1. ZnInGaO4 (space group R3m), Sn on Ga's site, ordered model, charge +1: GGA-PBEsol (remark: its small supercell probably lowers the symmetry) distance between Sn and its 3 nearest O neighbours 1.99 angstrom, k_stretch(Sn–O) for the 3 nearest O atoms 12.9 eV/Å², 4th shortest Sn–O interatomic distance 2.02 angstrom, Sn–O stretching force constant for the 4th nearest O atom 11.1 eV/Å², 5th shortest Sn–O interatomic distance 2.03 angstrom, Sn–O stretching force constant for the 5th nearest O atom 10.7 eV/Å²
2. dissociation of adsorbed SiBrCl2 into SiCl2* and Br* on Si-terminated t-MoSi2(112) (tetragonal): RPBE//rev-vdW-DF2 (remark: not checked against measurements) ΔE_r (each adsorbed species calculated separately) -0.19 eV
3. hydroxylated monoclinic HfO2(-111), with 2.3 terminal OH and 2.3 bridging OH per nm², band of the bend of OH bonded to Hf (one mode per cell) at the reacting site before the step O-H* + ZnEt2 → O-ZnEt* + C2H6, 1.3 nm² cell: GGA-PBEsol (remark: such values missed their lab check in r2SCAN+rVV10) ω_harm 686 1/cm
4. gaseous Ta(NtBu)H3, name: (tert-butylimido)trihydridotantalum: r2SCAN-D4//ωB97X-D3(BJ) (remark: not checked against measurements) first vertical ionization energy 9.28 eV, adiabatic ionisation potential (AIP) for forming the rearranged cation 8.05 eV, EA_v 0.51 eV, adiabatic electron affinity E_ea 0.73 eV, vertical detachment energy of the anion 1.09 eV